Calculated properties

Within DFT (PBEsol), a (11-20)-oriented surface of NaNbO3 (sodium niobium oxide) in R3c, no. 161 (t_film = 8.2 Å) is found to have a mean distance to the nearest neighbour of 1.948 Å, a distance between the film's outermost nuclei of 8.711 Å and a shortest distance between two atoms of 1.755 Å.

Within DFT (PBE), a (10-10)-oriented surface of Sc2AlN3 (scandium aluminum nitride) in P-3m1, no. 164 (t_film = 13.4 Å) is found to have a mean distance to the nearest neighbour of 2.058 Å, a distance between the film's outermost nuclei of 12.17 Å and a shortest distance between two atoms of 1.893 Å.

Within rev-vdW-DF2, a two-dimensional structure of In2SbCl in P-6m2, no. 187 (2-layer) is found to have a mean distance to the nearest neighbour of 2.823 Å, a height between the outermost atoms of 10.27 Å and a mean spacing of the layers of 6.551 Å.

the hcp nickel(0001) surface (t_film = 10.0 Å) was studied in DFT (PBEsol), where its mean distance to the nearest neighbour equals 2.433 Å, its distance between the film's outermost nuclei equals 7.978 Å and its shortest distance between two atoms equals 2.430 Å.

The (110) surface of rutile ZnF2 in P42/mnm (13.6 Å film) was studied in r2SCAN meta-GGA, where its mean distance to the nearest neighbour equals 1.989 Å, its distance between the film's outermost nuclei equals 12.71 Å and its shortest distance between two atoms equals 1.934 Å.

the antifluorite lithium sulphide(1 1 1) surface (t_film = 9.9 Å) was studied in DFT (PBE), where its mean distance to the nearest neighbour equals 2.452 Å, its distance between the film's outermost nuclei equals 7.960 Å and its shortest distance between two atoms equals 2.425 Å.

Within r2SCAN meta-GGA, the (110) surface of SrCd in Pm-3m (8.4 Å film) is found to have a mean distance to the nearest neighbour of 3.429 Å, a distance between the film's outermost nuclei of 5.761 Å and a shortest distance between two atoms of 3.355 Å.

The (110) surface of RhCoAl2 in P4/mmm (4.2 Å film) was studied in DFT (PBE), where its mean distance to the nearest neighbour equals 2.473 Å, its distance between the film's outermost nuclei equals 2.263 Å and its shortest distance between two atoms equals 2.450 Å.